First-principles data

DFT-PBEsol run on NaCl-type GdBi, biaxial ε∥ = -0.8%, (111) plane finished: computed band gap = 0.00 eV
hybrid DFT (HSE06) run on BaS (#225), fixed PbS cell finished: computed band gap = 2.44 eV; vs observed: unstrained BaS (rock salt, Fm-3m): band gap = 3.8 eV